Simulation summary

wurtzite CoO(0001) with 5.7 bridging OH per nm² (a model of cobalt's native oxide) versus methylated amorphous SiO2 (a model of SiOCH), with 2.8 Si-CH3 and 1.4 OH per nm², initial uptake of bis(ethylcyclopentadienyl)ruthenium after the inhibitor butanethiol (100 Pa; a full layer wherever it stays), precursor at 10 Pa / transition-state theory on optB88-vdW//r2SCAN+rVV10 (no better than guessing on published processes) (remark: r2SCAN+rVV10 missed its lab check on sticking probabilities; first steps on ideal surfaces, not a film's selectivity; one patch of a glass that a learned potential made; the slab may have a lower form; this approach missed its lab check on selectivity; this method nearly closes the oxide's gap; uptake on SiOCH may be too high; uptake on oxidised Co may be too low) / log10 of the uptake rate on oxidised Co over that on SiOCH at 250 °C: -48.7 / log10 of the uptake rate on oxidised Co over that on SiOCH at 350 °C: -41.7